{"compound": "gas-phase reaction Ni(tfac)2 → Ni(tfac) + tfac", "system": "tfac: trifluoroacetylacetonato", "method": "PBE0-D3(BJ)", "remark": "a ground state's spin is unsure", "interatomic distance from nickel to the oxygen atom of the leaving ligand in the reactant [Å]": 1.859, "cumulative Wiberg-Mayer bond order of the leaving ligand to the remaining fragment": 0.73, "total Bader charge of the departing ligand in the reactant complex [e]": -0.60, "D_e to unrelaxed fragments [kJ/mol]": 448}
{"compound": "OH-terminated α-cristobalite SiO2(101) with 4.9 single Si-OH groups per nm²", "system": "band of the O-H stretch of weakly hydrogen-bonded OH bonded to Si (the lower in wavenumber of 2 such; one mode per cell) at the reacting site before the step Hf-O-H* + ZrCl4 → Hf-O-ZrCl3* + HCl (earlier: HfCl4 binds at O-H and loses Cl as HCl, then H2O replaces the grafted group's Cl with OH, releasing HCl (three times)), simulation cell of 1.6 nm²", "method": "rev-vdW-DF2", "average interatomic distance in the bonds that stretch [Å]": 0.981}
{"compound": "SiO2 on Si(110)", "system": "Si atom (bonded to 3 Si at 2.35 to 2.42 Å; 2.1 Å from the defect's centre; 4.9 Å into the Si from the interface) at a Si vacancy (charge -2; 4.8 Å into the Si from the interface) in a stack", "method": "hybrid DFT (HSE06)", "remark": "one small model of the interface", "Si IAO charge (ground state) [e]": -0.13}
{"compound": "non-polar orthorhombic (Pbcn) HfO2 with Zr on 50% of the cation sites, with the dopants filling adjacent cation planes in turn, normal to the polar phase's b axis", "system": "stress-free, Hf16Zr16O64 cell", "method": "r2SCAN+rVV10", "unit-cell volume per cation site [Å3]": 36.67}
{"compound": "an isolated pair of neutral Al and Cs atoms", "system": "lowest electronic state found, the interaction energy over the bare nuclei's repulsion", "method": "scalar-relativistic r2SCAN", "remark": "not checked against measurements", "V(r)/[Z₁Z₂e²/(4πε₀r)] at a separation of 0.25 Å": 0.184, "V(r)/[Z₁Z₂e²/(4πε₀r)] at a separation of 0.3 Å": 0.147, "V(r)/[Z₁Z₂e²/(4πε₀r)] at a separation of 0.35 Å": 0.118, "V(r)/[Z₁Z₂e²/(4πε₀r)] at a separation of 0.4 Å": 0.0952, "V(r)/[Z₁Z₂e²/(4πε₀r)] at a separation of 0.45 Å": 0.0776, "V(r)/[Z₁Z₂e²/(4πε₀r)] at a separation of 0.5 Å": 0.0644}
{"compound": "bare Mo(110)", "system": "C atom (in C8H13Pt; bonded to H and 2 C, and to 2 Mo of the surface) of the adsorbed product of the step Pt(MeCp)Me3 → Pt(MeCp)Me2* + Me*, coverage 0.89 per nm²", "method": "r2SCAN ΔSCF on r2SCAN+rVV10 geometries", "remark": "its lab check passed, but had no case like this; the product may have lower forms", "C 1s core-level binding energy (CLBE, Fermi-level reference, aligned to one measured peak) [eV]": 284.11}
{"compound": "single P adatom on the Co(0001) surface", "method": "RPBE", "d_TS(ad–Co), shortest, lowest-barrier hop [Å]": 2.14, "height h at the TS of the most favorable hop, above the top atom of the clean surface [Å]": 1.64, "QTAIM (Bader) charge at the saddle point of the lowest-barrier hop [e]": -0.33, "magnitude of the adatom's Hirshfeld spin moment at the transition state of the lowest-barrier hop [Bohr magnetons]": 0.05}
{"compound": "In-terminated InAs(001) capped with Al2O3", "system": "O atom (bonded to 3 Al at 1.76 to 2.08 Å; 5.2 Å into the amorphous Al2O3 from the interface) in a stack", "method": "HSE06 ΔSCF", "remark": "atoms' shifts narrowly missed their lab check; one small model of the interface", "O 1s core-electron binding energy shift (ΔCEBE), with the a-Al2O3 interior average set to zero [eV]": -0.83}
{"compound": "bare Ir(111) surface", "system": "Ta atom (bonded to 5 Cl, and to 3 Ir of the surface) of intact adsorbed TaCl5, adsorbate coverage of 0.98 per nm²", "method": "r2SCAN ΔSCF on r2SCAN+rVV10 geometries", "remark": "not checked against measurements; less sure for a transition metal in a compound", "Ta 4f7/2 chemical shift from tantalum bonded to 5 Cl in the free TaCl5 molecule, vacuum-referenced by adding the adsorbate-free surface's work function [eV]": -3.83, "tantalum 4f7/2 chemical shift (initial-state part, relative to tantalum bonded to 5 Cl in TaCl5 vapour, after adding the work function of the surface without adsorbates) [eV]": -0.80, "final-state (FS) term of the Ta 4f7/2 CLS (ref. Ta bound to 5 Cl in TaCl5 gas, adsorbate-free surface WF added) [eV]": -3.03}
{"compound": "amorphous InGaZnO4 of low density (5.24 g/cm³)", "system": "metal with a share of the trapped electrons at interstitial H (charge -1; with two electrons trapped on metals)", "method": "HSE06 on r2SCAN geometries", "remark": "such values missed their lab check, which had only other elements; a learned potential made the glass; some sites may ionize in a larger cell; some sites aren't minima in HSE06; most sites include a lasting rearrangement of the glass; most sites are probably less stable than at charge +1", "mean absolute nuclear quadrupole coupling constant C_Q of indium-115 across 35 sites where that atom is indium [MHz]": 324, "lower end of the range of ¹¹⁵In C_Q magnitudes at 35 indium sites [MHz]": 110, "maximum magnitude of the ¹¹⁵In quadrupolar coupling constant C_Q over 35 In sites [MHz]": 497, "¹¹⁵In C_Q magnitude std. dev. (1σ, 35 In sites) [MHz]": 94, "average absolute ¹¹⁵In quadrupole coupling constant C_Q for the 20 sites where In is bonded to 3 O [MHz]": 341, "average absolute ¹¹⁵In quadrupole coupling constant C_Q for the 13 sites where In is bonded to 4 O [MHz]": 298}
{"compound": "reaction H2O + V(O)(OH)2(OV(O)(OH)2) → 2 V(O)(OH)3 in aqueous solution", "system": "in pure water, 1 M undissociated molecules, continuum solvation only", "method": "LC-ωPBE-D3(BJ)/SMD//B3LYP-D4", "remark": "checked against only a few measurements", "Δ_rG(25 °C) [kJ/mol]": 4.8}
{"compound": "amorphous HfO2 after Br-for-OH substitution at 3.3 nm⁻², from an initial OH coverage of 6.7 nm⁻²", "system": "cell area 1.20 nm²", "method": "r2SCAN+rVV10", "remark": "a rebuilt layer, which a real surface needn't reach; one patch of a glass that a learned potential made", "change in vacuum level on surface modification, aligned to the potential in the slab interior [eV]": 1.56}